Relaxed structures from a DFT study of Mg on Al's site next to Zr on Al's site in AlN (P63mc)

They can include metastable forms and reference structures, such as a clean host or a free molecule. Learned potentials proposed many of the starting structures, and made any amorphous part.

A periodic cell (Al148MgN150Zr), relaxed in HSEsol:
300
Lattice="15.4668 0 0 -7.7334 13.3947 0 0 0 14.8366" pbc="T T T"
Al -1.543 4.469 -0.001
Al 7.725 4.474 0
Al 6.19 7.134 0
Al -6.182 12.505 -0.001
N 1.551 9.636 1.839
N -0.16 12.6 1.839
N 0.004 1.789 1.89
N 3.085 1.79 1.889
N 6.156 1.82 1.886
N 9.273 1.79 1.895
N 12.397 1.818 1.889
N -1.543 4.465 1.891
N 1.546 4.457 1.889
N 4.635 4.463 1.888
N 7.728 4.47 1.894
N 10.827 4.469 1.89
N -3.093 7.144 1.891
N -0.014 7.103 1.888
N 3.107 7.102 1.886
N 6.187 7.138 1.894
N 9.28 7.145 1.89
N -4.64 9.824 1.891
N -1.539 9.828 1.89
N 4.64 9.816 1.895
N 7.736 9.822 1.89
N -6.186 12.506 1.891
N -3.136 12.511 1.888
N 6.226 12.508 1.889
N 3.22 12.576 1.971
Zr 1.539 11.605 2.344
Al 1.544 0.895 2.471
Al 4.625 0.902 2.471
Al 13.926 0.897 2.468
Al 7.694 0.962 2.474
Al 10.859 0.956 2.483
Al -0.001 3.57 2.471
Al 3.091 3.571 2.472
Al 6.177 3.59 2.476
Al 9.278 3.583 2.471
Al 12.38 3.587 2.474
Al -1.558 6.236 2.477
Al 1.547 6.235 2.471
Al 4.65 6.235 2.476
Al 7.736 6.253 2.474
Al 10.824 6.253 2.47
Al -3.099 8.928 2.47
Al -0.032 8.863 2.474
Al 3.133 8.863 2.474
Al 6.194 8.924 2.471
Al 9.28 8.928 2.47
Al -4.66 11.608 2.477
Al -1.622 11.616 2.474
Al 4.71 11.607 2.483
Al 7.749 11.608 2.474
N 1.547 0.893 4.363
N 4.639 0.894 4.363
N 7.729 0.897 4.364
N 10.828 0.913 4.377
N 13.919 0.894 4.365
N -0.001 3.573 4.363
N 3.093 3.573 4.364
N 6.185 3.576 4.367
N 9.278 3.576 4.364
N 12.374 3.579 4.366
N 4.642 6.249 4.367
N -1.549 6.251 4.367
N 1.546 6.25 4.364
N 7.735 6.252 4.364
N 10.826 6.254 4.361
N -3.092 8.932 4.361
N -0.002 8.925 4.362
N 3.094 8.925 4.364
N 6.189 8.927 4.364
N 9.282 8.929 4.361
N -4.642 11.608 4.367
N -1.553 11.611 4.362
N 1.537 11.604 4.422
N 4.657 11.602 4.377
N 7.739 11.607 4.366
Al 0 1.787 4.944
Al 3.09 1.788 4.946
Al -1.546 4.465 4.948
Al 1.546 4.463 4.946
Al 7.733 4.469 4.947
Al 10.826 4.469 4.945
Al -3.096 7.144 4.946
Al 6.189 7.143 4.947
Al 9.28 7.145 4.946
Al -4.642 9.822 4.946
Al -1.55 9.822 4.95
Al 7.736 9.822 4.945
Al -6.187 12.503 4.949
Al 6.179 1.793 4.951
Al 9.279 1.794 4.954
Al 12.38 1.796 4.954
Al 4.638 4.465 4.95
Al -0.002 7.136 4.952
Al 3.095 7.136 4.952
Al 1.546 9.794 4.976
Al 4.646 9.819 4.954
Al -3.102 12.505 4.952
Al -0.026 12.517 4.976
Al 3.12 12.518 4.951
Al 6.198 12.504 4.954
N 0.001 1.787 6.833
N 3.093 1.787 6.835
N 6.185 1.787 6.838
N 9.277 1.786 6.843
N 12.374 1.788 6.841
N -1.546 4.466 6.836
N 1.546 4.465 6.835
N 4.638 4.465 6.838
N 7.732 4.466 6.835
N 10.826 4.467 6.834
N -3.094 7.145 6.835
N -0.001 7.145 6.839
N 3.092 7.143 6.839
N 6.186 7.143 6.835
N 9.28 7.145 6.835
N -4.64 9.823 6.835
N -1.545 9.825 6.839
N 4.638 9.821 6.843
N 7.734 9.822 6.834
N -6.186 12.503 6.836
N -3.093 12.502 6.839
N 3.096 12.504 6.838
N 6.188 12.502 6.841
N 1.545 9.818 6.852
N -0.005 12.504 6.851
Al 1.545 0.894 7.418
Al 4.637 0.895 7.42
Al 7.73 0.898 7.431
Al 10.828 0.893 7.427
Al 13.922 0.895 7.418
Al -0.001 3.572 7.418
Al 3.092 3.572 7.419
Al 6.186 3.574 7.42
Al 9.28 3.576 7.418
Al 12.372 3.575 7.419
Al 1.546 6.249 7.42
Al -1.549 6.251 7.419
Al 4.641 6.25 7.42
Al 7.734 6.252 7.418
Al 10.825 6.252 7.419
Al -3.095 8.93 7.42
Al -0.003 8.928 7.432
Al 3.095 8.926 7.431
Al 6.189 8.929 7.419
Al 9.279 8.93 7.419
Al -4.642 11.608 7.419
Al -1.551 11.609 7.432
Al 1.551 11.612 7.427
Al 4.64 11.611 7.427
Al 7.735 11.607 7.419
N 1.546 0.894 9.306
N 4.637 0.895 9.307
N 7.729 0.892 9.316
N 10.826 0.888 9.317
N 13.923 0.895 9.302
N -0.001 3.572 9.306
N 3.092 3.572 9.307
N 6.186 3.573 9.307
N 9.279 3.576 9.304
N 12.371 3.575 9.304
N 1.546 6.249 9.307
N -1.549 6.252 9.306
N 4.64 6.251 9.307
N 7.733 6.252 9.306
N 10.826 6.252 9.308
N -3.095 8.93 9.307
N -0.001 8.93 9.319
N 3.089 8.928 9.316
N 6.189 8.928 9.304
N 9.28 8.93 9.308
N -4.641 11.608 9.306
N -1.547 11.609 9.319
N 1.548 11.61 9.319
N 4.635 11.612 9.317
N 7.735 11.607 9.304
Al -0.001 1.786 9.892
Al 3.09 1.787 9.891
Al 6.182 1.788 9.891
Al 9.279 1.791 9.888
Al 12.377 1.788 9.886
Al -1.548 4.464 9.889
Al 1.545 4.463 9.891
Al 4.639 4.465 9.889
Al 7.733 4.466 9.89
Al 10.826 4.465 9.892
Al -3.095 7.143 9.891
Al -0.001 7.139 9.89
Al 3.092 7.14 9.891
Al 6.187 7.144 9.89
Al 9.279 7.144 9.891
Al -4.642 9.823 9.891
Al -1.551 9.821 9.894
Al 1.547 9.826 9.907
Al 4.643 9.821 9.888
Al 7.732 9.823 9.892
Al -6.189 12.502 9.889
Al -3.099 12.504 9.89
Al 0.002 12.501 9.907
Al 3.091 12.501 9.927
Al 6.189 12.505 9.886
N 0.001 1.788 11.78
N 3.09 1.787 11.78
N 6.178 1.79 11.778
N 9.27 1.798 11.765
N 12.384 1.794 11.765
N -1.545 4.465 11.775
N 1.545 4.463 11.78
N 4.637 4.464 11.777
N 7.73 4.468 11.777
N 10.825 4.466 11.781
N -3.096 7.143 11.78
N -0.002 7.135 11.775
N 3.092 7.136 11.778
N 6.187 7.141 11.777
N 9.279 7.144 11.781
N -4.642 9.823 11.78
N -1.554 9.82 11.78
N 1.544 9.82 11.802
N 4.645 9.809 11.765
N 7.733 9.822 11.781
N -6.186 12.504 11.775
N -3.103 12.506 11.775
N -0.005 12.502 11.802
N 3.087 12.499 11.833
N 6.198 12.508 11.765
Al 1.544 0.893 12.362
Al 4.635 0.895 12.361
Al 7.732 0.908 12.352
Al 10.827 0.927 12.369
Al 13.918 0.893 12.362
Al -0.002 3.571 12.362
Al 3.092 3.572 12.361
Al 6.185 3.576 12.36
Al 9.277 3.577 12.367
Al 12.375 3.574 12.363
Al -1.55 6.246 12.36
Al 1.545 6.247 12.361
Al 4.642 6.248 12.36
Al 7.732 6.251 12.363
Al 10.825 6.25 12.364
Al -3.1 8.927 12.365
Al -0.012 8.917 12.354
Al 3.105 8.923 12.352
Al 6.188 8.926 12.366
Al 9.278 8.93 12.364
Al -4.647 11.609 12.36
Al -1.564 11.606 12.354
Al 1.532 11.601 12.424
Al 4.669 11.594 12.369
Al 7.735 11.611 12.363
N 7.723 0.919 14.24
N 10.827 1.05 14.21
N 6.181 3.581 14.249
N 12.387 3.602 14.25
N -1.553 6.246 14.249
N 4.644 6.243 14.249
N -0.032 8.889 14.239
N 3.11 8.909 14.24
N 4.776 11.532 14.21
N -4.648 11.607 14.249
N -1.599 11.602 14.239
N 7.765 11.606 14.25
N 1.547 0.895 14.253
N 4.634 0.897 14.253
N 13.922 0.895 14.254
N 0.001 3.573 14.253
N 3.092 3.572 14.252
N 9.264 3.602 14.256
N 1.546 6.245 14.253
N 7.733 6.252 14.253
N 10.825 6.255 14.254
N -3.101 8.927 14.256
N 6.204 8.902 14.256
N 9.282 8.927 14.254
N 1.429 11.542 14.333
Mg 3.152 12.536 14.743
Al -0.002 1.786 14.834
Al 3.088 1.79 14.835
Al 6.175 1.801 14.83
Al 9.283 1.812 14.824
Al 12.375 1.814 14.825
Al 1.546 4.459 14.835
Al 4.636 4.464 14.834
Al 10.827 4.467 14.83
Al -3.096 7.141 14.833
Al -0.01 7.119 14.832
Al 3.1 7.128 14.83
Al 9.278 7.144 14.833
Al 1.531 9.746 14.773
Al -4.645 9.824 14.833
Al -1.554 9.82 14.823
Al 4.663 9.814 14.824
Al 7.735 9.823 14.83
Al -3.121 12.507 14.832
Al -0.075 12.527 14.773
Al 6.211 12.49 14.825

A periodic cell (Al148MgN150Zr, charge -1, net moment 1 μB), relaxed in HSEsol:
300
Lattice="15.4668 0 0 -7.7334 13.3947 0 0 0 14.8366" pbc="T T T"
Al -0.001 1.786 0
Al 3.092 1.788 0.001
Al 6.181 1.797 -0.001
Al -1.542 4.471 0.001
Al 1.548 4.463 0.001
Al 4.638 4.464 0
Al 7.726 4.471 0.002
Al -0.012 7.125 0
Al 3.1 7.134 -0.001
Al 6.188 7.135 0.002
Al -6.179 12.503 0.001
Al -3.116 12.501 0
N 1.528 9.565 1.824
N -0.233 12.615 1.824
N 0.008 1.791 1.892
N 3.088 1.79 1.891
N 6.157 1.827 1.888
N 9.272 1.785 1.897
N 12.407 1.836 1.891
N -1.542 4.467 1.892
N 1.547 4.459 1.891
N 4.637 4.464 1.89
N 7.729 4.47 1.895
N 10.824 4.468 1.892
N -3.099 7.141 1.892
N -0.026 7.092 1.889
N 3.113 7.098 1.888
N 6.188 7.138 1.895
N 9.277 7.143 1.891
N -4.646 9.82 1.892
N -1.55 9.821 1.89
N 4.635 9.817 1.897
N 7.734 9.82 1.892
N -6.183 12.505 1.892
N -3.152 12.505 1.889
N 6.247 12.506 1.891
N 3.312 12.628 1.951
Zr 1.606 11.643 2.195
Al 1.547 0.894 2.472
Al 4.634 0.896 2.469
Al 7.692 0.931 2.479
Al 13.925 0.896 2.467
Al 10.869 0.964 2.492
Al 0 3.572 2.472
Al 3.093 3.572 2.472
Al 6.178 3.587 2.478
Al 9.275 3.574 2.472
Al 12.382 3.593 2.477
Al -1.561 6.236 2.48
Al 1.546 6.245 2.469
Al 4.649 6.237 2.478
Al 7.734 6.252 2.475
Al 10.821 6.251 2.472
Al -3.099 8.927 2.47
Al -0.03 8.864 2.48
Al 3.105 8.875 2.479
Al 6.186 8.926 2.472
Al 9.277 8.926 2.472
Al -4.661 11.605 2.48
Al -1.619 11.617 2.48
Al 4.722 11.61 2.492
Al 7.755 11.606 2.477
N 1.548 0.893 4.364
N 4.638 0.894 4.364
N 7.727 0.905 4.369
N 10.837 0.924 4.386
N 13.924 0.896 4.366
N 0.001 3.574 4.364
N 3.094 3.573 4.365
N 6.184 3.577 4.37
N 9.278 3.577 4.366
N 12.377 3.583 4.37
N 1.546 6.25 4.364
N 4.643 6.247 4.37
N -1.55 6.251 4.37
N 7.734 6.252 4.366
N 10.825 6.253 4.363
N -3.095 8.93 4.363
N -0.005 8.923 4.369
N 3.1 8.919 4.369
N 6.19 8.926 4.366
N 9.281 8.928 4.363
N -4.642 11.606 4.37
N -1.555 11.608 4.369
N 1.552 11.612 4.43
N 4.671 11.603 4.386
N 7.745 11.607 4.37
Al 0.002 1.788 4.943
Al 3.093 1.787 4.944
Al 6.183 1.789 4.95
Al 1.547 4.465 4.944
Al 7.733 4.467 4.947
Al 10.826 4.467 4.946
Al -3.095 7.145 4.946
Al 3.094 7.14 4.95
Al 6.188 7.143 4.947
Al 9.28 7.144 4.946
Al -4.641 9.821 4.946
Al -1.545 9.824 4.947
Al 1.554 9.829 4.939
Al 7.734 9.822 4.946
Al 0.009 12.505 4.939
Al 3.103 12.508 4.93
Al 9.28 1.788 4.951
Al 12.382 1.797 4.956
Al -1.544 4.468 4.95
Al 4.639 4.465 4.951
Al 0 7.142 4.95
Al 4.641 9.822 4.951
Al -6.183 12.503 4.95
Al -3.095 12.503 4.95
Al 6.2 12.505 4.956
N 0.004 1.789 6.833
N 3.093 1.787 6.835
N 6.183 1.789 6.839
N 9.278 1.788 6.844
N 12.38 1.792 6.845
N -1.544 4.467 6.839
N 1.547 4.464 6.835
N 4.639 4.465 6.839
N 7.732 4.467 6.836
N 10.826 4.468 6.835
N -3.095 7.144 6.836
N -0.001 7.142 6.84
N 3.094 7.14 6.839
N 6.187 7.143 6.836
N 9.28 7.144 6.836
N -4.641 9.822 6.836
N -1.548 9.823 6.84
N 1.546 9.814 6.841
N 4.64 9.821 6.844
N 7.735 9.822 6.835
N -6.184 12.504 6.839
N -3.096 12.503 6.84
N -0.009 12.506 6.841
N 3.104 12.509 6.835
N 6.195 12.505 6.845
Al 1.547 0.895 7.418
Al 4.639 0.895 7.418
Al 7.731 0.891 7.419
Al 10.83 0.891 7.419
Al 13.925 0.896 7.418
Al 0.001 3.572 7.418
Al 3.093 3.572 7.419
Al 6.187 3.573 7.419
Al 9.28 3.574 7.417
Al 12.374 3.576 7.419
Al 1.547 6.25 7.418
Al -1.548 6.252 7.418
Al 4.641 6.251 7.419
Al 7.733 6.251 7.419
Al 10.826 6.251 7.419
Al -3.094 8.93 7.418
Al 0.003 8.931 7.42
Al 3.09 8.929 7.419
Al 6.188 8.929 7.417
Al 9.279 8.929 7.419
Al -4.64 11.608 7.418
Al -1.545 11.611 7.42
Al 1.551 11.612 7.398
Al 4.639 11.613 7.419
Al 7.737 11.607 7.419
N 1.547 0.894 9.307
N 4.637 0.895 9.305
N 7.73 0.892 9.309
N 10.828 0.889 9.314
N 13.926 0.897 9.301
N 0.001 3.572 9.307
N 3.092 3.572 9.308
N 6.187 3.574 9.307
N 9.28 3.577 9.302
N 12.372 3.577 9.305
N 1.546 6.248 9.305
N -1.549 6.251 9.306
N 4.641 6.251 9.307
N 7.734 6.251 9.307
N 10.825 6.251 9.309
N -3.097 8.928 9.305
N 0 8.93 9.311
N 3.09 8.928 9.309
N 6.191 8.928 9.302
N 9.279 8.929 9.309
N -4.641 11.607 9.306
N -1.547 11.609 9.311
N 1.549 11.611 9.303
N 4.637 11.612 9.314
N 7.737 11.606 9.304
Al 0 1.787 9.893
Al 3.092 1.786 9.892
Al 6.185 1.786 9.887
Al 9.279 1.789 9.881
Al 12.378 1.788 9.883
Al -1.547 4.465 9.889
Al 1.546 4.465 9.892
Al 4.64 4.465 9.889
Al 7.734 4.465 9.89
Al 10.826 4.464 9.892
Al -3.095 7.144 9.891
Al 0 7.142 9.885
Al 3.092 7.142 9.887
Al 6.187 7.145 9.89
Al 9.279 7.144 9.893
Al -4.641 9.822 9.891
Al -1.55 9.821 9.885
Al 1.547 9.83 9.896
Al 4.642 9.821 9.881
Al 7.732 9.823 9.892
Al -6.187 12.502 9.889
Al -3.096 12.503 9.885
Al 0.006 12.499 9.896
Al 3.088 12.499 9.919
Al 6.19 12.505 9.883
N 0.003 1.788 11.781
N 3.092 1.787 11.781
N 6.179 1.79 11.773
N 9.27 1.798 11.756
N 12.388 1.795 11.76
N -1.544 4.466 11.775
N 1.547 4.464 11.781
N 4.638 4.464 11.777
N 7.731 4.467 11.777
N 10.825 4.465 11.781
N -3.096 7.143 11.779
N -0.001 7.134 11.77
N 3.092 7.136 11.773
N 6.187 7.141 11.777
N 9.279 7.144 11.782
N -4.643 9.822 11.779
N -1.556 9.818 11.769
N 1.543 9.823 11.792
N 4.646 9.809 11.756
N 7.733 9.822 11.781
N -6.185 12.504 11.775
N -3.103 12.506 11.77
N -0.002 12.499 11.792
N 3.085 12.497 11.828
N 6.201 12.51 11.76
Al 7.734 0.904 12.349
Al -0.012 8.919 12.349
Al 3.103 8.926 12.349
Al -1.562 11.604 12.349
Al 1.546 0.893 12.364
Al 4.639 0.893 12.362
Al 10.828 0.927 12.361
Al 13.918 0.893 12.363
Al -0.001 3.572 12.364
Al 3.093 3.572 12.363
Al 6.185 3.573 12.361
Al 9.277 3.572 12.369
Al 12.376 3.573 12.364
Al -1.549 6.248 12.36
Al 4.64 6.25 12.361
Al 10.825 6.249 12.366
Al 1.546 6.25 12.362
Al 7.731 6.25 12.365
Al -3.097 8.928 12.364
Al 6.185 8.928 12.369
Al 9.277 8.93 12.366
Al -4.644 11.609 12.36
Al 1.529 11.599 12.437
Al 4.67 11.593 12.361
Al 7.735 11.611 12.364
N 7.724 0.923 14.229
N 10.832 1.06 14.197
N 6.181 3.58 14.249
N 12.389 3.605 14.249
N -1.554 6.246 14.247
N 4.644 6.243 14.249
N -0.038 8.888 14.225
N 3.114 8.908 14.229
N 4.787 11.531 14.197
N -4.648 11.605 14.247
N -1.603 11.597 14.225
N 7.769 11.606 14.249
N 1.549 0.895 14.254
N 4.636 0.895 14.254
N 13.924 0.896 14.254
N 0.003 3.574 14.254
N 3.093 3.572 14.253
N 9.264 3.599 14.257
N 1.546 6.247 14.254
N 7.732 6.251 14.254
N 10.823 6.254 14.255
N -3.103 8.925 14.254
N 6.202 8.903 14.257
N 9.28 8.926 14.255
N 1.426 11.539 14.347
Mg 3.169 12.546 14.739
Al 9.284 1.801 14.829
Al 12.376 1.817 14.83
Al 10.826 4.464 14.832
Al -3.096 7.141 14.834
Al 9.277 7.143 14.835
Al 1.532 9.733 14.797
Al -4.644 9.823 14.834
Al -1.551 9.821 14.826
Al 4.655 9.82 14.829
Al 7.732 9.823 14.832
Al -0.086 12.534 14.797
Al 6.214 12.489 14.83
